r2SCAN+rVV10 with HSE06 band edges predicts that Fm-3m CaO(100) on P-43m Cu3TaS4(100) has a conduction band step from Cu$_3$TaS$_4$ to CaO of 1.94 eV. r2SCAN+rVV10 with HSE06 band edges predicts that P3121 AlPO4(0001) on I-42d SiO2(101) has a conduction band step from SiO$_2$ to AlPO$_4$ of 0.0145 eV.